ordered Si0.5Ge0.25Sn0.25 (P3m1, #156)
functional: DFT-LDA
mean density of states in a window of roughly ±0.4 eV centred on E_F: 0.108 states/eV per atom

Na2PdAuPb2 (F222)
functional: DFT (PBEsol)
mean density of states in a window of roughly ±0.4 eV centred on E_F: 0.333 states/eV per atom
mixing energy relative to NaAuPb and NaPdPb in the Fmmm structure: -6.887 meV/atom

In2Ga4N3As3 (P3m1, #156)
functional: DFT (PBE)
lattice parameter a: 3.740 Å
c-axis length: 18.74 Å

Se3S5 (Cm)
functional: PBE+D3(BJ)
mean density of states in a window of roughly ±0.4 eV centred on E_F: 0.443 states/eV per atom